First-principles data

HSE run on oxygen vacancy with incorporated chlorine near the interface of amorphous SiO₂ on amorphous InGaZnO₄, model 2, 3.2 Å into the amorphous InGaZnO4 from interface 1 (remark: one site in one model; a nearby site is lower; a lower state of another sort isn't counted; a lower structure may be missing; not checked against measurements) finished: dissociation energy for release of a free Cl atom, EF = E_VBM of a-InGaZnO₄ = 1.34 eV, Eb(Cl) at EF = midgap of a-InGaZnO₄ (vs. free Cl atom, Eb > 0 means bound) = 2.65 eV